Simulation summary

compound, space group, system, functional, remark, result
Ga2AlNAs2, "I-4m2, tetragonal", "(100) facet, 7.5 Å film", PET-MAD-S 1.6 (machine-learned potential), -, surface energy σ 0.63 J/m^2
WMo3S8, P-6m2, "neutral Mo vacancy (site 1 of 2), 48-atom cell, from the pure elements", LDA, doubtful: it includes the strain energy of another functional's geometry, ΔE_f 7.09 eV